Computed values

Fe5Al4 (I4/mmm); r²SCAN; density 5.53 g/cm³; energy above competing phases 71 meV/atom; cohesive energy 4.36 eV/atom; states at Fermi level 0.49 per eV per atom
InLa₂O₂ (I4/mmm, tetragonal), (105) face; r²SCAN; surface energy 0.74 J/m²